Formula, Case, Functional, pre-kick mean Br-Mo bond length to the surface [Å], Initial Bader charge of the Br recoil atom [e], Mean partial charge from Bader analysis on the molybdenum attached to it before momentum transfer [e]
Br/Mo(110) at a coverage of 7.2 atoms/nm², "recoil ejection of Br from the surface, kick along the outward normal to the Br atom, which has 3 Br-Mo bonds to the surface and is outermost, 0.84 nm² cell at 0 K", r²SCAN, 2.72, -0.49, 0.21